formula & symmetry & system & method & remark & result \\
\hline
aqueous cleavage of the Si-Si bond of SiH2-SiH2 in the ring SiH2(SiH2)4 (a cluster model of amorphous silicon) by water & - & extra explicit H2O: 3, medium: pure water, mechanism: direct with no adduct & ωB97M-V/SMD//B3LYP-D4 & this method missed its lab check & Gibbs free energy of association of the separated reactants into the reactant complex at 25 °C 19.9 kJ mol⁻¹; ΔG$_{TS1}$ relative to infinitely separated reactants (Si-O made, Si-Si broken, 2 H transferred), 25 °C 116.2 kJ mol⁻¹; Gibbs free energy change from the separated reactants to the bond-cleaved intermediate bearing a new group on the central atom at 25 °C 100.1 kJ mol⁻¹; Gibbs energy ΔG at 25 °C of transition state 2 (2 hydrogen transfers) referenced to infinitely separated reactants 102.4 kJ mol⁻¹; Gibbs free energy of the product complex relative to the separated reactants at 25 °C -52.9 kJ mol⁻¹ \\
amorphous Ga-Zn oxide (Ga:Zn = 1:2) & - & O atom (neighbours Ga at 1.88 Å (which has 4 O), Zn at 1.92 Å (4 O), Zn at 2.05 Å (4 O), Zn at 2.18 Å (5 O)), defect-free, quenched sample 1, 1 eV broadening, energy scale calibrated to ZnO's measured peak & r²SCAN with a full core hole & such values missed their lab check; a learned potential made the glass & E$_{onset}$ (O K-edge, σ = 0.25 Mb) 532.16 eV; E$_{centroid}$ (O K-edge XAS, 528–548 eV) 538.73 eV; X-ray absorption peak energy E$_p$ (O K edge, 1st of 3 peaks) 534.0 eV; O K-edge XAS peak position (peak 2 of 3) 537.3 eV; E$_{peak}$ (O K-edge absorption, peak 3 of 3) 540.0 eV \\
initially clean NiAl(110) with 4.3 Cl atoms added per nm² & - & recoil ejection of Cl from the surface, kick along the outward normal to the Cl atom, which has 1 Cl-Ni and 1 Cl-Al bonds to the surface and is outermost, 0.92 nm² cell at 0 K & r2SCAN meta-GGA & not checked against measurements & energy required to fully detach neutral Cl without re-optimisation of any atomic positions 3.45 eV \\
Mg-doped monoclinic Hf$_{0.25}$Zr$_{0.75}$O$_2$ (P21/c) with Mg on 3.12% of cation sites and charge-compensating vacancies on 1.56% of O sites & - & fully relaxed Zr$_{24}$Hf$_7$MgO$_{63}$ supercell, one special quasi-random structure & r²SCAN+rVV10 & - & average low-frequency dielectric constant at constant strain 18.8; smallest principal value of ε$_r$^S (static) 15.6; intermediate principal low-frequency dielectric constant at constant strain, ionic plus electronic 19.7; largest principal low-frequency dielectric constant, clamped (fixed strain) 21.2 \\
P42/nmc tetragonal Hf$_{0.5}$Zr$_{0.5}$O$_2$:C (3.12% of anion sites) with charge-compensating V_O (3.12% of O sites) & - & fully relaxed Hf$_{16}$Zr$_{16}$C$_2$O$_{60}$ supercell, one special quasi-random structure & HSE06 on r²SCAN+rVV10 geometries & not checked against measurements & shift of the highest occupied level from its position in the polar Pca2_1 phase, using anion alignment -0.05 eV; conduction-band-minimum shift from the polar Pca21 phase's value, anion-aligned 0.55 eV \\
corundum (Al$_2$O$_3$) & - & calcium substituting for aluminum next to zinc substituting for aluminum, minimum-energy configuration at every charge state & r2SCAN meta-GGA & the supercell may bias an open shell's anisotropy; not checked against measurements & biaxial strain coefficient of the formation energy ((001) plane, tensile strain positive) in charge state -1, Fermi energy at the valence-band maximum -580 meV/%; dE_f/dε for uniaxial stress ∥ [100] (ε > 0 in tension, q = -1, E$_F$ = E$_{VBM}$, min. over orientations) -239 meV/%; maximum strain derivative of the defect formation energy over orientations, uniaxial tension along [100], charge state -1, Fermi level at the VBM -183 meV/% \\
hydroxylated (001) surface of anatase TiO$_2$ with 4.7 terminal OH groups per nm² & - & surface Ti atom (bonded to 5 O, and to O of the adsorbate; 1.5 Å below the adsorbate-free surface's top heavy atom) beside intact adsorbed EtCOOH, surface coverage 0.78 nm⁻² & r²SCAN ΔSCF on r²SCAN+rVV10 geometries & the real surface's full reconstruction is left out; less sure for a transition metal in a compound & Ti 2p3/2 BE shift from the substrate signal 0.19 eV; Ti 2p3/2 BE shift from the substrate line (initial-state part only) 0.12 eV; Ti 2p3/2 final-state shift vs. the substrate line 0.07 eV \\
nitrided SiO$_2$ on the 4H-SiC{0001} faces & - & added Al atom (bonded to 3 C at 1.91 to 1.92 Å; 3.5 Å into the 4H-SiC from the interface at the Si face (0001) of 4H-SiC) at Al on Si's site with added H (charge 0; 1.5 Å into the 4H-SiC from the interface at the Si face (0001) of 4H-SiC) in a stack & HSE06 ΔSCF & atoms' shifts narrowly missed their lab check; one small model of the interface & Al 2p BE (vs. 4H-SiC VBM, calibrated to one measured line) 72.01 eV \\
polar orthorhombic (Pca21) Hf0.5Zr0.5O2 with Sc on 6.25% of the cation sites and W on 3.12% of the cation sites & - & stress-free, one quasi-random Zr15Hf14Sc2WO64 cell, uniform polarization reversal with the polar and spacer layers swapping roles & DFT (PBEsol) & not checked against measurements & E$_{reversed}$ − E$_{initial}$ (dopants fixed in place) 1.4 meV per formula unit; P$_s$ along c (ΔP/2) 54.0 μC/cm² \\
Cl interstitial defect in amorphous InGaZnO$_4$, cooling rate = 270 K/ps & - & averaged over sites & DD-PBE0 & a learned potential made the glass; not checked against measurements; a lower hop is often missed; one hop doesn't show how mobile it is & lowest barrier to a single site-to-site hop of Cl, q = -1 0.98 eV \\
RhAl & Pm$\bar{3}$m & under uniaxial tension along [100], all other stress components relaxed & r2SCAN meta-GGA & - & E (small strain) 291 GPa \\
RuO$_2$ & P4$_2$/mnm & rutile type, shear system (001)[010], other stress components held at zero & DFT (PBEsol) & - & true shear stress τ at γ = 1.4% 1.62 GPa; true shear stress τ at γ = 3.5% 4.04 GPa; true shear stress τ at γ = 7% 8.08 GPa; true shear stress τ at γ = 10.5% 12.1 GPa; true shear stress τ at γ = 14% 16.0 GPa; true shear stress τ at γ = 17.5% 19.7 GPa \\
hydroxylated ($\bar{1}$11) surface of monoclinic HfO$_2$ with 2.3 terminal OH/nm² and 2.3 bridging OH/nm² & - & band of the Hf-O stretch of OH bonded to two Hf (the lower in wavenumber of 2 such; one mode per cell) at the reacting site before the step O-HfCl3* + H2O → O-HfCl2(OH)* + HCl (earlier: HfCl4 binds at O-H and loses Cl as HCl), 1.3 nm² per periodic cell & rev-vdW-DF2 & not checked against measurements; less sure, as it couples to atoms that were held & IR intensity per cell with the field normal to the surface 5.3 km/mol \\
one adsorbed B atom on an Os(0001) substrate & - & - & RPBE & not checked against measurements & adatom adsorption energy, E$_{ads}$ = E(slab+atom) − E(slab) − E(atom) -6.109 eV \\
(100) surface of TiN, initially bare, where 5.6 N per nm² are each replaced by 2 O & - & recoil ejection of TiO from the surface, kick along the outward normal to the group TiO as a whole with ligands that it shared with its neighbours, which has 1 Ti-N, 3 Ti-O and 1 O-Ti bonds to the surface and whose Ti is outermost, 0.71 nm² cell at 0 K, one trajectory after a recoil of 13.4 eV & r²SCAN molecular dynamics & - & potential energy change ΔV at 92.98 fs along the trajectory 9.04 eV; potential energy change ΔV at 124.52 fs along the trajectory 9.95 eV \\
amorphous In-Ga-Zn oxide (In:Ga:Zn = 5:1:3) & - & Ga atom (bonded to 4 O at 1.81 to 1.89 Å) (the lower in coupling of 2 such), defect-free, quenched sample 5 & r2SCAN meta-GGA & such values missed their lab check; a learned potential made the glass & gallium-71 quadrupolar coupling C_Q -13.2 MHz; η (EFG) 0.80 \\
Si DB (back-bond neighbors: 1 Ge, 1 O, 1 Si) near the SiO$_2$/strained Si$_{0.5}$Ge$_{0.5}$(001) interface (in-plane lattice constant of Si) & - & 0.7 Å into the Si0.5Ge0.5 from interface 2, total charge 0, reaction: Si-H → bare Si + H on a nearby anion & r²SCAN + harmonic transition-state theory & one path at one site in one model; only H's modes are counted; no tunnelling; the same calculation in HSE06 missed its lab check & k$_f$,H/k$_f$,D at 125 °C 2.1; k$_f$,H/k$_f$,D at 400 °C 1.7; hydrogen/deuterium rate ratio of the back reaction at 125 °C 4.2; hydrogen/deuterium rate ratio of the back reaction at 400 °C 2.4 \\
glassy Ga$_2$O$_3$ & - & O atom (bonded to 3 Ga; 2.92 Å from the defect) at interstitial H (charge -1; as a hydroxyl; nearest metals Ga at 2.4 Å, Ga at 2.6 Å, Ga at 2.8 Å, Ga at 2.8 Å and Ga at 2.9 Å) & r2SCAN meta-GGA & not checked against measurements; a learned potential made the glass; metals trap two of the electrons; without the cell's charged background, about 0.2 eV higher per unit of positive charge; with the core hole its sign may differ & initial-state chemical shift of the O 1s binding energy from its mean in the defect-free film -0.16 eV; initial-state O 1s core-level binding energy shift relative to the same atom in the defect-free structure 0.20 eV \\
an extra Ru atom in amorphous Sc2O3 & - & mean over cells' lowest sites & r²SCAN+rVV10 on r²SCAN geometries & not checked against measurements; a learned potential made the glass & (3+/4+) thermodynamic transition level above the valence band edge 1.21 eV; (2+/3+) thermodynamic transition level above the valence band edge 1.97 eV; (+/2+) thermodynamic transition level above the valence band edge 2.24 eV; (0/+) thermodynamic transition level above the valence band edge 2.89 eV; (-/0) thermodynamic transition level above the valence band edge 3.41 eV \\
the aqueous equilibrium [Ge(OH)4] + C6H5NO2 ⇌ [Ge(C6H4NO2)(OH)3(H2O)] & - & ligand, in any protonation state: picolinate & LC-ωPBE-D3(BJ)/SMD//B3LYP-D4 with no outer waters & not checked against measurements, and ωB97M-V/SMD's mean absolute error on binding constants is 9.3 log units & logarithm of the equilibrium constant (log_10 K) at 25 °C -2.7 \\
clean InAs(001)-(2×4)β2 & - & reaction Si2H6(g) → SiH3* + SiH3* (dissociative adsorption; SiH3 goes to the In atom and SiH3 to the As atom) at a threefold atom at the trench's edge and the dimer atom that it bears (bare In and bare As), in-plane supercell area 2.96 nm² & r²SCAN+rVV10 & not checked against measurements & adsorption energy of the reactant before it reacts (negative values mean binding) -0.57 eV; reaction energy for the lowest-energy site found, from separated reactants to product -0.95 eV \\
SiC & F$\bar{4}$3m & knocked-on carbon atom, single 35.7 eV recoil along [-0.2 -1 -0.57] in a 184-atom cell at 0 K, 4-fold Si coordination, launched 29° from the vector to a bonded neighbour, initial line of flight passing 0.9 Å from the Si atom 1.6 Å ahead & r²SCAN molecular dynamics & - & distance between the recoiling atom and its original site 270.68 fs into the recoil 1.18 Å \\
GaN(10-10), with one NH2 on each top Ga and one H on each top N & - & band of the rock of CH3 bonded to Si (the 3rd highest in wavenumber of 3 such; one mode per cell) at the reacting site after the step N-H* + SiMe3(NMe2) → N-SiMe3* + HNMe2, 1.0 nm² cell & r²SCAN+rVV10 & the product may have lower forms & harmonic wavenumber 659 cm^-1; harmonic wavenumber after deuteration (H → D) 496 cm^-1 \\
In-Zn-O in the amorphous phase (In:Zn at. ratio 1:3) & - & O atom (bonded to 4 Zn; 3.41 Å from the defect) at an O vacancy (charge 0; the missing O was bonded to 1 In and 3 Zn; nearest metals Zn at 1.6 Å, Zn at 1.8 Å, Zn at 1.8 Å, In at 2.6 Å and Zn at 3.1 Å) & HSE06 on r²SCAN geometries & such values missed their lab check; a learned potential made the glass & nuclear quadrupole coupling constant C_Q of ¹⁷O -2.13 MHz \\